{"compound": "Ga2Zn2LaCa2", "space_group": "R-3m", "method": "DFT (r2SCAN)", "resistivity times mean free path along worst axis [×10⁻¹⁶ Ω m²]": 27.4}
{"compound": "Au2AgV", "space_group": "P4/mmm", "method": "DFT (r2SCAN)", "resistivity times mean free path along worst axis [×10⁻¹⁶ Ω m²]": 18.7}
{"compound": "Y2MnIr2", "space_group": "Immm", "method": "DFT (r2SCAN)", "resistivity times mean free path along worst axis [×10⁻¹⁶ Ω m²]": 24.2}
{"compound": "CaNiAlSi2", "space_group": "I-4m2", "method": "DFT (r2SCAN)", "resistivity times mean free path along worst axis [×10⁻¹⁶ Ω m²]": 24.6}
{"compound": "Co2La2Ge2N", "space_group": "C2/m", "method": "DFT (r2SCAN)", "resistivity times mean free path along worst axis [×10⁻¹⁶ Ω m²]": 58.4, "spin polarisation of current [%]": 42}
{"compound": "YSi3", "space_group": "I4/mmm", "method": "DFT (r2SCAN)", "resistivity times mean free path along worst axis [×10⁻¹⁶ Ω m²]": 22.5}
{"compound": "RhMgLaGe2", "space_group": "I-4m2", "method": "DFT (r2SCAN)", "resistivity times mean free path along worst axis [×10⁻¹⁶ Ω m²]": 22.5}
{"compound": "BiNiY", "space_group": "P63mc", "method": "DFT (r2SCAN)", "resistivity times mean free path along worst axis [×10⁻¹⁶ Ω m²]": 239}
{"compound": "GaRh5Sc4", "space_group": "P4/mmm", "method": "DFT (r2SCAN)", "resistivity times mean free path along worst axis [×10⁻¹⁶ Ω m²]": 45.3}
{"compound": "CaPd2In2", "space_group": "P4/nmm", "method": "DFT (r2SCAN)", "resistivity times mean free path along worst axis [×10⁻¹⁶ Ω m²]": 23.8}
{"compound": "TaEu2CaO6", "space_group": "P21/c", "method": "DFT (r2SCAN)", "resistivity times mean free path along worst axis [×10⁻¹⁶ Ω m²]": 699}
{"compound": "Y3SbTe2", "space_group": "P-3m1", "method": "r2SCAN+rVV10", "resistivity times mean free path along worst axis [×10⁻¹⁶ Ω m²]": 16.7}
{"compound": "SnZn2Ca2", "space_group": "Cmmm", "method": "DFT (r2SCAN)", "resistivity times mean free path along worst axis [×10⁻¹⁶ Ω m²]": 36.4}
{"compound": "Mg5AgZn2", "space_group": "I4/mcm", "method": "DFT (r2SCAN)", "resistivity times mean free path along worst axis [×10⁻¹⁶ Ω m²]": 16.5}
{"compound": "Pt4Mg7Ba3", "space_group": "C2/m", "method": "DFT (r2SCAN)", "resistivity times mean free path along worst axis [×10⁻¹⁶ Ω m²]": 34.5}
{"compound": "Ba4SrAl5Sn", "space_group": "P-6m2", "method": "DFT (r2SCAN)", "resistivity times mean free path along worst axis [×10⁻¹⁶ Ω m²]": 82.6}